First-principles data

Crystal  Theory  Result
hexagonal TlInS2(0001)/cubic SrTiO3(100)  r2SCAN+rVV10 with HSE06 band edges  valence-band offset (TlInS2 minus SrTiO3) 3.21 eV; conduction-band offset (TlInS2 minus SrTiO3) 0.661 eV
SiO2(110) (I-42d)/orthorhombic Si2CN4(100)  r2SCAN+rVV10 with HSE06 band edges  valence-band offset (SiO2 minus Si2CN4) -1.73 eV; conduction-band offset (SiO2 minus Si2CN4) 0.326 eV